Simulation summary

* Zn$_{3}$Cu$_{2}$Au$_{4}$ in C2/m, (001) face, film thickness 11.8 Å: DFT-PBEsol work function Φ 4.7 eV
* NdCsS$_{2}$ in R$\bar{3}$m, (11$\bar{2}$0) face, film thickness 4.2 Å: DFT-PBEsol magnetic moment 0.8 Bohr magnetons per atom